Simulation summary

TiCrCaSrO6 in Pc, no. 7 by r2SCAN+U => V/N 11.2 Å³/atom
SrTi2H6 in P21/m by DFT (r2SCAN) => V/N 10.7 Å³/atom